Simulation summary

[RPBE] NiSi (Pnma), MnP-type structure, axes b < a < c, in biaxial tension in (010), equal strains in the plane, free along its normal (remark: not well converged with the k-mesh, so an early peak may not be real): mean in-plane true stress (at 4% biaxial strain) = 2.50 GPa, mean in-plane true stress (at 6% biaxial strain) = 4.25 GPa
[DFT-PBEsol] SiC (P63mc, #186), polytype 4H, balanced biaxial tensile strain parallel to (10-10), thickness free to relax (remark: past the first instability in r2SCAN): mean in-plane true stress (at 16% biaxial strain) = 45.1 GPa, mean in-plane true stress (at 18% biaxial strain) = 45.8 GPa, mean in-plane true stress (at 20% biaxial strain) = 45.8 GPa, mean in-plane true stress (at 22% biaxial strain) = 45.0 GPa
[DFT-PBEsol] InP (F-43m), in biaxial tension in (111), equal strains in the plane, free along its normal: mean in-plane true stress (at 0.8% biaxial strain) = 1.08 GPa, mean in-plane true stress (at 2% biaxial strain) = 2.60 GPa, mean in-plane true stress (at 4% biaxial strain) = 4.84 GPa, mean in-plane true stress (at 6% biaxial strain) = 6.74 GPa, mean in-plane true stress (at 8% biaxial strain) = 8.26 GPa, mean in-plane true stress (at 10% biaxial strain) = 9.45 GPa
[RPBE] NbLiO3 (R3c, #161), LiNbO3-type phase, biaxial tension in (10-10), εxx = εyy, σzz = 0, z normal to the plane: mean in-plane true stress (at 5.5% biaxial strain) = 5.00 GPa, mean in-plane true stress (at 6% biaxial strain) = 4.84 GPa
[DFT-PBEsol] C (Fd-3m, #227), (100) biaxial tension, equal in-plane strains, zero out-of-plane normal stress: mean in-plane true stress (at 24% biaxial strain) = 114.8 GPa, mean in-plane true stress (at 26% biaxial strain) = 115.3 GPa, mean in-plane true stress (at 28% biaxial strain) = 115.1 GPa, mean in-plane true stress (at 30% biaxial strain) = 114.3 GPa, mean in-plane true stress (at 32% biaxial strain) = 113.1 GPa, mean in-plane true stress (at 34% biaxial strain) = 111.5 GPa
[DFT-r2SCAN] Rh (Fm-3m, #225), (100) biaxial tension, equal in-plane strains, zero out-of-plane normal stress (remark: run without spin, though a magnetic state lies lower at the highest stress; past the first instability in r2SCAN): mean in-plane true stress (at 8% biaxial strain) = 22.8 GPa, mean in-plane true stress (at 9.3% biaxial strain) = 23.5 GPa, mean in-plane true stress (at 10% biaxial strain) = 23.4 GPa, mean in-plane true stress (at 10.5% biaxial strain) = 22.9 GPa, mean in-plane true stress (at 11% biaxial strain) = 22.2 GPa, mean in-plane true stress (at 12% biaxial strain) = 18.8 GPa
[DFT-PBEsol] W (Im-3m, #229), (110) biaxial tension, equal in-plane strains, zero out-of-plane normal stress (remark: past the first instability in r2SCAN): mean in-plane true stress (at 10% biaxial strain) = 30.0 GPa, mean in-plane true stress (at 10.8% biaxial strain) = 30.2 GPa, mean in-plane true stress (at 12% biaxial strain) = 29.8 GPa, mean in-plane true stress (at 14% biaxial strain) = 27.3 GPa
[RPBE] TaN (P-6m2, #187), WC-type phase, biaxial tension in (0001), εxx = εyy, σzz = 0, z normal to the plane (remark: past the first instability in r2SCAN): mean in-plane true stress (at 16% biaxial strain) = 59.0 GPa, mean in-plane true stress (at 18% biaxial strain) = 60.2 GPa, mean in-plane true stress (at 20% biaxial strain) = 60.7 GPa, mean in-plane true stress (at 22% biaxial strain) = 60.4 GPa, mean in-plane true stress (at 24% biaxial strain) = 59.6 GPa, mean in-plane true stress (at 26% biaxial strain) = 58.4 GPa
[DFT-r2SCAN] AlNi (Pm-3m, #221), (110) biaxial tension, equal in-plane strains, zero out-of-plane normal stress: mean in-plane true stress (at 0.8% biaxial strain) = 2.76 GPa, mean in-plane true stress (at 2% biaxial strain) = 6.46 GPa, mean in-plane true stress (at 4% biaxial strain) = 11.6 GPa, mean in-plane true stress (at 6% biaxial strain) = 15.5 GPa, mean in-plane true stress (at 8% biaxial strain) = 18.3 GPa, mean in-plane true stress (at 10% biaxial strain) = 20.0 GPa
[DFT-r2SCAN] Si3N4 (P63/m, #176), β-Si3N4 prototype, balanced biaxial tensile strain in (11-20), Poisson relaxation allowed along the normal: mean in-plane true stress (at 12% biaxial strain) = 42.6 GPa, mean in-plane true stress (at 14% biaxial strain) = 46.4 GPa, mean in-plane true stress (at 16% biaxial strain) = 49.5 GPa
[DFT-r2SCAN] SiO2 (P3121), α-quartz structure, in biaxial tension in (0001), equal strains in the plane, free along its normal: mean in-plane true stress (at 0.8% biaxial strain) = 0.72 GPa, mean in-plane true stress (at 2% biaxial strain) = 1.74 GPa, mean in-plane true stress (at 4% biaxial strain) = 3.12 GPa, mean in-plane true stress (at 5% biaxial strain) = 3.74 GPa, mean in-plane true stress (at 5.5% biaxial strain) = 4.08 GPa, mean in-plane true stress (at 6% biaxial strain) = 4.54 GPa